Simulation summary

| crystal | space group | theory | energy of mixing from Hg2Zn3S3Se2 and Hg2Zn3Te3Se2 in the R3m structure [meV/atom] |
|---|---|---|---|
| Hg2SSe2Te2Zn3 | Cm, No. 8 | DFT (PBE) | 14.51 |